{"compound": "O vacancy with added S near the amorphous La2O3/amorphous SiO2 interface", "system": "0.5 Å from interface 1 on the amorphous La2O3 side", "method": "r²SCAN", "remark": "one site in one model; a metastable level in HSE06; includes a wider rearrangement of the stack; the same calculation in HSE06 missed its lab check", "transition level above valence band of amorphous La2O3 (+2/+1) [eV]": 1.49}